orthorhombic BaRaSe6Ti2 in Pmn2_1, no. 31 by HSEsol → energy of formation -1.72 eV per atom